Q: What does r2SCAN give for Zn2Sc2O5 (R3m, No. 160)?
A: The ρ is 4.55 g/cm³, the energy relative to the most stable decomposition products is 106 meV atom⁻¹ and the cohesive energy is 5.57 eV atom⁻¹.